First-principles data

When the gas-phase reaction Si(OCH3)3(CH2CH2CH3) + cyclo[OSiH2OSiH2OSiH2OSiH2] → Si(OCH3)2(CH2CH2CH3)(OSiH2OSiH2OSiH2OSiH2OCH3) (second reactant: a molecular model of a siloxane ring of four Si; surface modeled: silica) is calculated with ωB97M-V//ωB97X-D3(BJ) (remark: not checked against measurements), the activation enthalpy at 298 K (from separated reactants, singlet path) is 71.6 kJ/mol.

When electron-impact ion-pair formation from gas-phase TiHF2 giving TiF2⁺ and H⁻ is calculated with r²SCAN-D4//ωB97X-D3(BJ) (remark: not checked against measurements), the thermochemical threshold energy at 0 K is 9.95 eV.

We ran DD-RSH-CAM on interstitial carbon (C_i) in B-Ta2O5 (remark: a lower state may be missing; this method missed its lab check) and found that its highest stable charge is 4 e and its lowest stable charge is -2 e.

We ran DFT (PBEsol) on the TaN(111) (B1, Ta-terminated)/Al(111) (A1) heterojunction (bottom-to-top order, 13:16 surface-cell match, maximum strain 0.4%, 14° twist between close-packed rows of successive crystals) (remark: the same calculation in r2SCAN missed its lab check; an idealized interface) and found that its work of adhesion (between the lower TaN and the upper Al) is 3.61 J/m².

We ran LAK on r²SCAN geometries on an In atom (neighbours O at 2.05, 2.06, 2.10, 2.22 and 2.42 Å; nearest metal Zn at 2.92 Å; 4.22 Å from the defect) at interstitial H (charge 0; as H on metal; nearest metals Zn at 1.7 Å, Zn at 1.7 Å, Zn at 2.4 Å, Zn at 2.5 Å and Zn at 2.9 Å) in amorphous In-Zn oxide (In:Zn = 1:5) (remark: a learned potential made the glass; the structure isn't a minimum in HSE06; the isotropic part lacks core polarization; this form is never the stable one in HSE06) and found that its isotropic ¹¹⁵In hyperfine coupling is -39.4 MHz, its principal ¹¹⁵In hyperfine value (smallest in size) is -36.2 MHz, its principal ¹¹⁵In hyperfine value (middle in size) is -40.9 MHz and its principal ¹¹⁵In hyperfine value (largest in size) is -41.1 MHz.

We ran r²SCAN+rVV10 on the etch step (*Si)2GeH2 + H(g) → (*Si)GeH3 + *Si• (H• breaking the Ge-Si back bond, from the Ge side; once the site has reacted with 1 H2) on Si0.5Ge0.5(100)-(2×1), with one H on each dimer atom (at a site where one Ge atom starts bonded to H at 1.53, H at 1.54, Si at 2.39, Si at 2.40 Å, 1.22 nm² cell) (remark: this method missed its lab check on barriers; no saddle was found; one random arrangement of the alloy; semilocal DFT tends to lower or remove radicals' barriers) and found that its activation barrier (from the start of the path) is 0.00 eV.

When one Hf atom on free-standing graphene with a four-atom vacancy (one C plus its three nearest neighbours removed) whose 6 rim atoms each carry one H is calculated with HSE06+rVV10 on r²SCAN+rVV10 geometries (remark: the same calculation in r2SCAN+rVV10 missed its lab check; a lower state that displaces an atom of the sheet isn't counted), the binding energy (at its deepest site, against the free atom, positive if bound) is 3.38 eV and the energy relative to an adatom on the pristine sheet (at its deepest site) is -1.75 eV.

We ran r²SCAN+rVV10 on Cu_2/SiO2(101) (α-cristobalite, 2.4 OSiMe3 nm⁻², 2.4 OH nm⁻²) (lowest-energy structure lying parallel to the surface) (remark: may include a change of the surface itself; an atom lies within the surface) and found that its shortest Cu-Cu distance within the cluster is 2.22 Å, its shortest distance to a surface H atom is 1.91 Å, its net Bader charge on the cluster is 0.16 e, its net Hirshfeld spin moment on the cluster is 0.0 μB and its adhesion energy against the free cluster frozen in this shape (positive if bound) is 1.71 eV.

When Ag self-diffusion along the Σ11 (113)[1-10] symmetric tilt grain boundary in fcc Ag is calculated with DFT (r2SCAN) (remark: this method missed its lab check), the activation energy including any defect formation (along [1-10]) is 0.96 eV and the activation energy including any defect formation (along [33-2]) is 1.33 eV.

We ran DFT (PBEsol) on substitutional Ti at the Ir site of the Σ5 (310)[001] symmetric tilt grain boundary in CsCl-type IrAl (0.85 nm² per solute atom) (remark: not checked against measurements) and found that its segregation energy from a substitutional site in bulk IrAl (negative if bound) (most stable site) is -1.42 eV.

When the reaction MoCl5 → MoCl4* + Cl* at a full inhibitor layer of 3-hexyne (bound by hexyne + H* → C6H11*; 2.7 per nm²) on a-TiO2 with an OH site density of 4.1 sites/nm² (1.46 nm² supercell, gas pressure 10 Pa) is calculated with transition-state theory on r²SCAN+rVV10 (remark: not checked against measurements; from a constrained structure, not a true saddle; one patch of a glass that a learned potential made; with estimated vibrations), the log10 of the prefactor of the reaction from the adsorbed state in s⁻¹ (400 °C) is 13.2 and the log10 of the rate constant of the reaction from the adsorbed state in s⁻¹ (400 °C) is 7.2.

When tetrakis(dimethylamido)hafnium adsorbed on a full inhibitor layer of aniline (bound by aniline → aniline*; 1.8 per nm²) on clean Pt(111) surface (lateral cell area: 1.67 nm²) is calculated with transition-state theory on r²SCAN+rVV10 (remark: not checked against measurements; with estimated vibrations), the Arrhenius activation energy of molecular desorption (250 °C) is 1.28 eV, the log10 of the prefactor of molecular desorption in s⁻¹ (250 °C) is 23.0, the log10 of the rate constant of molecular desorption in s⁻¹ (150 °C) is 7.7, the log10 of the rate constant of molecular desorption in s⁻¹ (250 °C) is 10.6 and the log10 of the rate constant of molecular desorption in s⁻¹ (350 °C) is 12.6.